Computed values

La3Rh7Au2 in C2/m / r2SCAN+SOC / density of electronic states g(E) within roughly 0.4 eV on either side of the Fermi level: 0.742 states/eV per atom
CrMoB in P4/nbm / DFT (r2SCAN) / enthalpy of formation: -0.23 eV atom⁻¹
CsKAgSb in Ama2 / DFT (PBEsol) / θ_D from the mean sound velocity: 119.9 K
AgBrCl in Cm / r2SCAN+D3(BJ) / enthalpy of formation: -0.51 eV atom⁻¹
Ga5Al3P8 in Cm, phosphorus-site sulfur (S_P) (site 4 of 8), 1/16 substitution / DFT (LDA) (remark: doubtful: it includes the strain energy of another functional's geometry) / substitution energy E_sub: 0.16 eV
PbTi3O7 in P21/m, lead-site lithium (Li_Pb), 1/4 substitution / r2SCAN+rVV10 (remark: doubtful) / total magnetization of the cell: 1 μ_B
ScSb3Se3Te3 in Cm, antimony-site lead (Pb_Sb) (site 2 of 3), 1/9 substitution / r2SCAN+D3(BJ) / unit-cell edge length a: 7.079 Å / b-axis length: 4.088 Å / lattice constant c: 20.39 Å / mean distance between the dopant and its 6 nearest neighbours: 3.109 Å / relative variation of the volume per atom: 0.568 %
WNbCo3Al3 in P4mm / WC / calculated E_gap: 0.00 eV
La4RhPd (101) surface in P4/mcc, 7.1-Å-thick slab / hybrid DFT (HSE06) (remark: doubtful: it includes the strain energy of another functional's geometry) / surface energy γ: 0.76 J m⁻²
A15 Cr, substitutional beryllium dopant (Be_Cr) (12-fold site), 1/32 substitution / hybrid DFT (HSE06) (remark: doubtful: it includes the strain energy of another functional's geometry) / substitution energy E_sub: 0.16 eV
CuNiAl3 in Cmcm / OFR2 / cell volume per atom: 13.1 Å³ per atom
Ti3WZn2 in P4/mmm, Ga substituting for Zn, 1 in 8 / SG4 / density of electronic states g(E) within roughly 0.4 eV on either side of the Fermi level: 0.850 states/eV per atom
Mg2Ga2S2Se3 in P-3m1, two-dimensional structure, 1-layer slab / rVV10 / enthalpy of formation: -0.98 eV atom⁻¹
Co2ZnSi in P4/mmm / hybrid DFT (HSE06) / density of electronic states g(E) within roughly 0.2 eV on either side of the Fermi level: 0.389 states/eV per atom / average v_F: 3.400 10⁵ m/s
BaCuCrTe3 (010) surface in P21/m, 4.2-Å-thick slab / optB88-vdW / IP: 4.50 eV
Y3Zr2N4 in P-3m1, zirconium-site niobium (Nb_Zr), 1/8 substitution / DFT (PBEsol) / density of electronic states g(E) within roughly 0.4 eV on either side of the Fermi level: 0.381 states/eV per atom
PdAuIn2 in Fm-3m / DFT (r2SCAN) / unit-cell edge length a: 6.682 Å / density: 11.87 g/cm³ / mean nearest-neighbour distance: 2.893 Å / smallest interatomic separation: 2.893 Å
AgInSeTe in Cc, (010) surface, 13.3 Å film / hybrid DFT (HSE06) / calculated E_gap: 1.60 eV
CaAgAsO4 in Cmcm, arsenic-site silicon (Si_As), 1/4 substitution / DFT (r2SCAN) / total magnetization of the cell: 1 μ_B / largest single-site spin moment (m_max): 0.134 μ_B
WMo2VSe8 in Pmm2, neutral interstitial hydrogen atom (H_i), supercell size: 24 atoms / optB88-vdW / density of electronic states g(E) within roughly 0.4 eV on either side of the Fermi level: 0.277 states/eV per atom
MoPd5 in Cmmm, (010) surface, 17.4 Å film / DFT (LDA) (remark: doubtful: it includes the strain energy of another functional's geometry) / surface energy γ: 1.94 J m⁻²
Ca5Sn3H in Fmmm, calcium-site cadmium (Cd_Ca) (4-fold site), 1/20 substitution / DFT (PBEsol) / substitution energy E_sub: 0.74 eV
Cs2ScAgF6 in Fm-3m / DFT (PBEsol) / enthalpy of formation: -2.95 eV atom⁻¹
ZrCoNiSn (110) surface in F-43m, 8.8-Å-thick slab / hybrid DFT (HSE06) / calculated E_gap: 0.00 eV